Calculated properties

clean GaAs(110) surface, surface Ga atom (bonded to 3 As; 0.7 Å below the surface's top heavy atom; one of 6 alike) by HSE06 ΔSCF on r2SCAN+rVV10 geometries → Ga 2p3/2 relative binding energy (substrate line set to zero) 0.34 eV
amorphous InGaZnO4 with 6.9 OH groups/nm², surface Ga atom (bonded to 3 O, and to Cl of the adsorbate; 1.3 Å below the adsorbate-free surface's top heavy atom) beside reacted Si2Cl6 (split into Cl5Si2 (on O) and Cl (on Ga)), coverage 0.86 per nm² by PBEsol ΔSCF on r2SCAN+rVV10 geometries (remark: its lab check passed, but had no case like this; one small patch, and a learned potential made the glass; the surface is metastable, as it has a lower form; other products may be lower) → Ga 2p3/2 relative binding energy (substrate line set to zero) 0.72 eV
clean GaN(10-10) surface, surface Ga atom (bonded to 3 N, and to Cl of the adsorbate; 0.1 Å below the adsorbate-free surface's top heavy atom; one of 3 alike) beside the adsorbed product of the step HfCl4 → HfCl3* + Cl*, coverage 1.01 per nm² by r2SCAN ΔSCF on r2SCAN+rVV10 geometries (remark: its lab check passed, but had no case like this; the product may have lower forms) → Ga 2p3/2 relative binding energy (substrate line set to zero) 0.39 eV, initial-state contribution to the substrate-referenced gallium 2p3/2 binding-energy shift 0.29 eV, final-state contribution to the Ga 2p3/2 core-level shift relative to the substrate peak 0.10 eV
bare β-Ga2O3 (010) surface, surface Ga atom (bonded to 3 O, and to O of the adsorbate; 0.1 Å below the adsorbate-free surface's top heavy atom; Ga-O 1.81 to 1.87 Å, Ga-adsorbate O 1.87 Å) beside reacted acetic acid (split into C2H3O2 (on Ga) and H (on O)), coverage 0.73 per nm² by HSE06 ΔSCF on r2SCAN+rVV10 geometries (remark: its lab check passed, but had no case like this; the surface is metastable, as it has a lower form; other products may be lower) → Ga 2p3/2 relative binding energy (substrate line set to zero) 0.76 eV
β-Si3N4(0001) with 6.0 NH2 and 6.0 NH per nm², Ga atom (bonded to 3 C, and to N of the surface) of intact adsorbed GaMe3, coverage 0.67 per nm² by r2SCAN ΔSCF on r2SCAN+rVV10 geometries (remark: not checked against measurements) → Ga 2p3/2 core-level shift with respect to Ga bound to 3 C in gaseous Ga(CH3)3 -3.12 eV, initial-state part of the Ga 2p3/2 shift (relative to Ga bonded to 3 C in gaseous GaMe3) -1.97 eV, final-state (screening) part of the Ga 2p3/2 shift (relative to Ga bonded to 3 C in gaseous GaMe3) -1.15 eV